Computed values

With r²SCAN+rVV10, we obtain for CaLaP (space group I4/mmm) an electrons per atom (filled shells, La 5d) of 2.3, a band centre from the Fermi level (filled shells, La 5d) of -1.97 eV, an electrons per atom (filled shells, La 4f) of 0.1, a band centre from the Fermi level (filled shells, La 4f) of -1.87 eV, an electrons per atom (filled shells, P 3p) of 4.2 and a band centre from the Fermi level (filled shells, P 3p) of -2.99 eV.